Formula	System	Theory	Shortest non-bonded adsorbate Cl to surface H distance [Å]	Maximum change in Si–Cl bond length upon adsorption [Å]
SiCl₄/Si(111):CH₃, with each top-layer Si bonded to a single CH₃	molecular adsorption, coverage 0.87 nm⁻²	r2SCAN+rVV10	3.12	0.001